crystal; symmetry; case; functional; remark; result
clean Cu(100) surface; -; "surface Cu atom (bonded to 8 Cu, and to O of the adsorbate; 0.1 Å above the adsorbate-free surface's top heavy atom; one of 4 alike) beside adsorbed atomic O, adsorbed at an areal density of 0.99/nm²"; RPBE ΔSCF on r2SCAN+rVV10 geometries; -; "core-level Cu 2p3/2 binding energy (from the Fermi level, calibrated to one measured line) 932.34 eV; core-level Cu 2p3/2 binding-energy shift (relative to the substrate's own line) -0.47 eV"
bare (110)-oriented RuAl surface; -; ordered monolayer of the phosphonic acid C11H26NO3P (R-PO(OH)2 → RPO3H* + ½ H2, R = 11-aminoundecyl); optB88-vdW on rev-vdW-DF2 geometries; "not checked against measurements; r2SCAN+rVV10's magnetism here may be an artefact; a small difference, which magnifies errors"; reaction energy per added molecule (on going from 3.19 to 3.99 per nm², negative if favourable) -3.0 eV
Cu in place of one Ni atom 1.4 Å below the Al-terminated NiAl(100) surface; -; -; r2SCAN+rVV10 on rescaled rev-vdW-DF2 geometries; "the same calculation in rev-vdW-DF2 missed its lab check on pure metals; the clean slab may be magnetic"; substitution energy (Cu taken from solid Cu, Ni returned to ferromagnetic solid Ni) 0.89 eV
amorphous indium-gallium oxide (2:1 In:Ga); -; "O atom (of a hydroxyl; neighbours In at 2.18 Å (which has 6 O), Ga at 2.24 Å (6 O), In at 2.25 Å (6 O); H at 0.979 Å; 0.98 Å from the defect) at interstitial H (charge +1; as a hydroxyl; nearest metals Ga at 2.6 Å, In at 2.7 Å, In at 2.8 Å, In at 2.8 Å and Ga at 3.1 Å)"; r2SCAN with half a core hole; "such values missed their lab check; a learned potential made the glass"; "shift of the onset of the O K-edge absorption (relative to the same atom without the defect) 2.47 eV; shift of the centroid of the O K-edge absorption (relative to the same atom without the defect) 1.27 eV"
orthorhombic Hf0.5Zr0.5O2 between W(001) electrodes with 6.0 more O per nm²; -; "O atom (bonded to 2 W at 2.03 to 2.45 Å and 2 Hf at 2.12 to 2.35 Å; 2.4 Å from the defect's centre; 1.7 Å into the orthorhombic Hf0.5Zr0.5O2 from the electrode's outer plane that the polarization points away from) at interstitial H (0.9 Å outside the electrode's outer plane that the polarization points away from) in a stack"; LAK ΔSCF on r2SCAN geometries; "atoms' shifts narrowly missed their lab check; one small model of the interface; the stack has a lower, rebuilt form; the shift's zero is unsure by a few tenths of an eV"; core-level O 1s binding-energy shift (relative to the mean line 3 to 5.5 Å from the metal in the orthorhombic Hf0.5Zr0.5O2 without the defect) -0.72 eV
amorphous phase of In-Ga-Zn-O with 1:2:1 cation stoichiometry; -; "Ga atom (bonded to 4 O; 2.47 Å from the defect) at an O vacancy holding two H (charge +2; as one H on metal and a hydroxyl; the missing O was bonded to 1 In, 1 Ga and 1 Zn; nearest metals Zn at 1.9 Å, Ga at 2.1 Å, In at 2.9 Å, Ga at 3.3 Å and Ga at 3.3 Å)"; HSE06 on r2SCAN geometries; "such values missed their lab check; a learned potential made the glass"; quadrupole coupling C_Q of ⁷¹Ga -22.5 MHz
bond scission of adsorbed CH3CH2CH2 that gives CH3CHCH2* and H* on platinum (111); -; -; rev-vdW-DF2; this method missed its lab check; activation barrier from the adsorbed reactant 0.57 eV
TiTaN2; I4_1/amd, tetragonal; iron interstitial defect (Fe_{i}), ordered alloy; PBEsol on r2SCAN geometries; not checked against measurements; solution energy (against bulk Fe) 5.70 eV
rhodium monosilicide; Pnma, orthorhombic; antimony diffusing by the vacancy mechanism, at a Si lattice site with a paired Si vacancy, cell axes ordered b < a < c, rich limits bounded by the pure elements or by spontaneously forming vacancies, no competing compounds included; RPBE on r2SCAN geometries; "the same calculation in r2SCAN missed its lab check; diffusion in real samples may be far faster"; "activation energy of diffusion with equilibrium vacancies (Rh-rich) 2.25 eV; activation energy of diffusion with equilibrium vacancies (Si-rich) 3.83 eV"
reaction 5 Ti(CH3CH(CH3)O)4(g) + 3 SiH4(g) → Ti5Si3(s) + 20 CH3C(CH3)O(g) + 16 H2(g); -; -; RPBE//rev-vdW-DF2; this method missed its lab check, putting depositions too far uphill; "electronic reaction energy 23.74 eV; reaction free energy with each gas at 1 bar (200 °C) -0.10 eV; reaction free energy with each gas at 1 bar (300 °C) -4.30 eV; reaction free energy with each gas at 1 bar (400 °C) -8.51 eV"
gaseous Cu(nacnac)(CNMe); -; name: (N,N'-dimethyl-2,4-pentanediiminato)(methyl isocyanide)copper; ωB97M-V without VV10//ωB97X-D3(BJ); -; dipole moment 5.42 D
dinickel silicide; Pnma, orthorhombic; aluminum replacing nickel (AlNi), most stable of the symmetry-inequivalent sites; RPBE on r2SCAN geometries; not checked against measurements; solution energy (against bulk Al and bulk Ni) 0.80 eV
amorphous phase of TiSi2O6; -; one NH3 molecule, at one cell's bottleneck, in a ring of 1 Ti, 7 Si and 8 O atoms, centred 1.71 Å from the nearest atom of the undisturbed glass, closest contact H to O 1.98 Å; rev-vdW-DF2 on r2SCAN+rVV10 geometries; "not checked against measurements; a learned potential made the glass; a lower path may be missing"; "barrier to permeation (highest point of the easiest path through the glass, relative to the free gas) 0.89 eV; barrier to diffusion (highest point of the easiest path through the glass, relative to the lowest site) 2.33 eV"
the gas-phase dissociative ionization e⁻ + RuCpH(CO) → RuH(CO)⁺ + Cp + 2 e⁻; -; -; CCSD(T)//ωB97X-D3(BJ); "not checked against measurements; a large triples correction"; thermochemical threshold energy at 0 K 12.07 eV
hydroxylated (0001) surface of wurtzite ZnO with 5.6 bridging OH groups per nm²; -; "O atom (bonded to H and O, and to Zn of the surface; donating an H bond to O; one of 2 alike) of intact adsorbed H2O2, adsorbed at an areal density of 0.92/nm²"; PBEsol ΔSCF on r2SCAN+rVV10 geometries; "not checked against measurements; the slab has an unscreened polarization field; at best metastable, as a reacted form is lower; a bond of the surface opens; less sure, as electrons probably drifted into a level that the hole pulls down"; core-level O 1s binding-energy shift (relative to O bonded to H and O in gaseous H2O2) -5.10 eV
amorphous phase of ZnSnO3; -; reaction Zn-O + NH3 → Zn-NH2 + H-O of one molecule with one Zn-O bond, one typical site with d(Zn–O) = 2.09 Å, CN(attacked Zn) = 4 O, CN(leaving O) = 2 Sn + 1 Zn, angles at O = 95° and 140° to this bond; r2SCAN+rVV10; "this method missed its lab check on reaction energies; a learned potential made the glass; other bonds change too; the search is unsure in glasses with a metal"; reaction energy (from the free gas and the empty glass, negative if favourable) 0.79 eV
gaseous Se(NHMe)(NEtMe); -; name: (ethylmethylamido)(methylamido)selenium; ωB97M-V//ωB97X-D3(BJ); the ion is at best metastable; change in the cation's energy on relaxing from the neutral's geometry -1.00 eV
beta-Si3N4; P63/m; Hf on Si's site next to Mg on Si's site, net spin 1 μB at charge +1 and 0 μB at charge 0, in a metastable form at charge 0; DD-r2SCAN; "from an extrapolated curve; such barriers missed their lab check, and real ones can be far lower"; "classical capture barrier from the configuration-coordinate curves (hole capture at charge 0) 0.00 eV; Marcus capture barrier (hole capture at charge 0) 0.00 eV"
amorphous SiO2 with a surface OH concentration of 4.1 per nm²; -; "reaction O-H* + O-Sb(OEt)2* → (O)2Sb(OEt)* + EtOH (later ligand exchange; following O-H* + Sb(OEt)3 → O-Sb(OEt)2* + EtOH; the grafted Sb is bonded to one O of the surface), 1.45 nm² simulation cell"; r2SCAN+rVV10; one patch of a glass that a learned potential made; "zero-point correction to the activation barrier -0.07 eV; zero-point correction to the reaction energy (to the separated products) -0.04 eV"
tantalum diboride; P6/mmm, hexagonal; palladium diffusing by the vacancy mechanism, substitutional on the Ta site, paired with V_Ta; optB86b-vdW on r2SCAN geometries; the same calculation in r2SCAN missed its lab check; activation energy of diffusion at a fixed vacancy concentration 4.86 eV
reaction Al(C2H5)2(EtCp)* → Al(C2H5)(EtCp)* + C2H5* on Al-terminated Ni2Al3(10-11); -; -; RPBE//rev-vdW-DF2; -; energy of the transition state relative to the gas-phase reactant 0.35 eV
InGaZnO4 (amorphous); -; "O atom (neighbours Zn at 1.89 Å (which has 4 O), Zn at 1.94 Å (3 O), In at 2.05 Å (4 O), Zn at 2.33 Å (5 O); 3.89 Å from the defect) at an O vacancy with one H 2.7 Å away (charge -1; as H on metal; the missing O was bonded to 1 In and 3 Zn; the metals nearest to the vacant site are In at 1.4 Å, Zn at 2.2 Å, Zn at 2.4 Å, Zn at 3.0 Å and In at 3.2 Å)"; r2SCAN ΔSCF; "not checked against measurements; a learned potential made the glass; metals trap two of the electrons, and in HSE06 such forms are almost never as stable as charge +1; includes a lasting rearrangement of the glass; without the cell's charged background, about 0.2 eV higher per unit of positive charge"; core-level O 1s binding-energy shift (relative to its element's mean in the defect-free film) -0.79 eV
vacuum-separated HfO2 (111) slab containing 5 cation planes and constructed from the nonpolar orthorhombic structure (space group Pbcn); -; -3% biaxially strained bare slab, indexed to a 4.9 × 5.7 × 5.2 Å cell; LDA on r2SCAN+rVV10 geometries; "not checked against measurements; it may have no barrier to the lower form; only metastable"; "surface energy (mean of both faces, relative to the equally strained crystal) 1.45 J/m²; energy relative to the bulk monoclinic (P21/c) phase without strain 621.7 meV per cation; magnitude of the difference between its faces' vacuum levels 0.67 eV"
amorphous In-Zn oxide (In:Zn = 2:1); -; "O atom (bonded to 3 In and 1 Zn; 3.75 Å from the defect) at interstitial H (charge -1; as a hydroxyl; nearest metals Zn at 2.2 Å, In at 2.3 Å, In at 2.4 Å, In at 2.6 Å and Zn at 2.7 Å)"; DFT-r2SCAN; "not checked against measurements; a learned potential made the glass; it may ionize in a larger cell; metals trap two of the electrons, and in HSE06 such forms are almost never as stable as charge +1; includes a lasting rearrangement of the glass; without the cell's charged background, about 0.2 eV higher per unit of positive charge; with the core hole its sign may differ"; "initial-state O 1s binding-energy shift (relative to its element's mean in the defect-free film) 0.68 eV; initial-state O 1s binding-energy shift (relative to the same atom without the defect) 0.07 eV"